Calculated properties

At the r2SCAN+rVV10 level, In5Bi2Sb in I4/mcm (no spin) shows a volume per atom of 27.8 A^3/atom.